Calculated properties

W2SSe3 [C2/m], +3% biaxial strain in the (100) plane by r²SCAN+D3(BJ) -> lattice constant a 26.18 Å, lattice constant b 3.364 Å, lattice constant c 5.822 Å, density 8.444 g/cm³, mean distance to the nearest neighbour 2.487 Å, shortest distance from Se to its first shell of neighbours 2.545 Å
Cu3AuGe4 [P2/m, No. 10] by PBEsol -> formation energy 0.03 eV per atom
Al3P2As [P3m1, No. 156] by SevenNet-0 (machine-learned potential) -> elastic constant C44 30.77 GPa, Poisson's ratio (Hill average) 0.316, Vickers hardness (empirical estimate) 5.289 GPa, longitudinal speed of sound in a polycrystal 6.832 km/s, transverse speed of sound in a polycrystal 3.546 km/s, elastic Debye temperature 424.0 K
SbB2N3 [P63/mcm] by rev-vdW-DF2 -> density 4.744 g/cm³, mean distance to the nearest neighbour 1.573 Å, lattice constant a 4.927 Å, lattice constant c 6.173 Å, mean distance from the Sb site to its 3 nearest neighbours 2.111 Å
YAl3N4 [Pmmm] by PBEsol -> volume 10.0 Å³ per atom
WNbO4 [Cmmm, No. 65] by PET-OMAD-S (machine-learned potential) -> volume 11.3 Å³ per atom
δ-WN [P-6m2], -1.5% biaxial strain in the (11-20) plane, other dimensions held by PBE -> density of states within about 0.2 eV of the Fermi level 0.474 states/eV per atom, mean Fermi velocity 7.444 10⁵ m/s, energy relative to the unstrained cell 14.52 meV/atom, mean in-plane stress, positive in tension -15.24 GPa
Cr3Si4As2 [C222, No. 21] by PET-OMat-S (machine-learned potential) -> lowest optical phonon at the zone centre (negative if imaginary) 95.78 cm⁻¹